First-principles data

At the r2SCAN level, CaCuAuGa2 (space group I-4m2) shows a width of hyperbolic range of 0.00 eV and a mean interband ε2 from 800 to 2500 nm of 25.